DFT results

GeSi5 (P2/c) was studied in LDA, where its cell volume per atom equals 20 Å³/atom. TiVFeCo (F-43m) was studied in MACE-MPA-0 (machine-learned potential), where its cell volume per atom equals 12 Å³/atom.